DFT results

Within HSE06@PBE, a (0001)-oriented surface of β-Si3N4 (thickness t = 7.2 Å) is found to have a calculated E_g of 3.3 eV. Experiment gives bulk Si3N4 (amorphous) a band gap of 5.0 eV (298 K).
Within PET-OMAD-S (machine-learned potential), P substituting for As (site 2 of 6) in In2GaAs3 [P3m1] (1 in 18) is found to have a substitution energy of -0.1 eV.
Within GFN1-xTB (tight binding), a neutral copper interstitial defect (Cu_i) in ordered Ge0.5Si0.5C [R3m, #160] (supercell of 28 atoms) is found to have a calculated width of the largest electronic gap close to E_F of 0.541 eV and a calculated electronic gap between occupied and empty levels of 0.000 eV.
Within GGA-PBEsol, Cd substituting for In (site 2 of 2) in bixbyite In2O3 [Ia-3] (1 in 16) is found to have a substitution energy of 3.0 eV.
An ultrathin sheet of InGaNSb [Cm, #8] (1 ML) was studied in r²SCAN+rVV10+SOC (remark: doubtful), where its mean density of states in a window of roughly ±0.2 eV centred on E_F equals 0.182 states/eV per atom.
Within r²SCAN, a neutral missing oxygen atom (v_O) (site 8 of 8) in Cd3Al2SnO8 [Cm, #8] (28-site supercell, all Δμ = 0 relative to the elemental phases) (remark: doubtful: it includes the strain energy of another functional's geometry) is found to have a formation energy E_f of 2.4 eV.
Within GGA-PBEsol, the (010) surface of AlBN2 [Pmc21] (15.0 Å film) is found to have a VBM depth below vacuum of 5.3 eV.
Within LDA, an ultrathin sheet of WTeSe [Pm, #6] (layer count 3) (remark: doubtful) is found to have a vacuum work function of 4.9 eV.